Computed values

[HSE06 hybrid DFT] Ag₂SCl₆ (space group C2/m): calculated band gap = 2.8 eV
[WC] AgRhS2 (space group R-3m): calculated band gap = 0.6 eV